DFT results

According to r2SCAN+rVV10, Y$_{5}$GeSe$_{5}$ (C2/m) has a real part of the dielectric function at 633 nm of 5.9 and an imaginary relative permittivity (2nk) at 633 nm of 6.2.
At the r2SCAN level, Zn$_{3}$(VO)$_{2}$(PO$_{4}$)$_{4}$ (Fmm2) shows an effective mass of holes in the a direction of 8.2 m_0, a hole effective mass along b of 15 m_0 and a c-axis hole effective mass of 20 m_0.
At the r2SCAN level, VMn$_{5}$Al$_{4}$ (P4/mmm) shows a net spin moment of 1.4 μB per atom.
At the HSE06 level, Pu$_{2}$PoO$_{6}$ (P$\bar{3}$m1) shows a calculated E$_{g}$ (direct) of 3.04 eV.
According to r2SCAN+rVV10 shifted to the HSE06 gap, C$_{10}$H$_{8}$Br$_{4}$CdN$_{2}$ (P2$_{1}$/c) has a static refractive index n(0) of 1.85, a clamped-ion dielectric permittivity ε(∞) of 3.43, a refractive index n (λ = 589 nm) of 1.90, a birefringence Δn at long wavelengths of 0.311, a birefringence Δn at 589 nm of 0.344 and a V-number of 26.
At the r2SCAN level, LaPd$_{4}$Zn$_{2}$Al (R$\bar{3}$m) shows a worst-axis ρ$_{0λ}$ of 17.6 ×10⁻¹⁶ Ω m².
At the r2SCAN+rVV10 level, BaVSe$_{3}$ (Cmc2$_{1}$) shows an average Bader volume of Ba of 26.9 Å3, an average Bader volume of V of 9.9 Å3 and an average Bader volume of Se of 29.4 Å3.
According to r2SCAN, Fe2AuAl (I4/mmm) has a Drude plasma frequency of 5.63 eV, a v$_{F}$,rms of 6.73 ×10⁵ m/s, a ρ·λ of 11.6 ×10⁻¹⁶ Ω m², a ħω_p,min of 5.58 eV, a largest principal plasma frequency of 5.66 eV and a resistivity × MFP along the best axis of 11.3 ×10⁻¹⁶ Ω m².
According to r2SCAN, NaTi$_{2}$O$_{2}$(AsO$_{4}$) (C2/c) has an avg. Bader charge (Na) of 0.89 e, an avg. Bader charge (Ti) of 2.26 e, an avg. Bader charge (As) of 1.83 e and an avg. Bader charge (O) of -1.21 e.
At the r2SCAN level, Ta$_{7}$Nb (I4/mmm) shows an incompressibility of 200 GPa.
At the r2SCAN shifted to the HSE06 gap level, Na$_{2}$AsH (I4mm) shows a calculated E$_{onset}$ − E$_{g}$ of 0.02 eV, an energy at which direct absorption first reaches 10 per micrometre of 2.80 eV, a direct-transition absorption coefficient α(589 nm) of 4.3 per μm and an ideal solar cell efficiency for a 0.5 μm thick absorber with direct absorption only of 27.3 %.
According to r2SCAN+rVV10, C10H2F4O2S (P-1) has a m$_{e}$* of 1.10 m_0.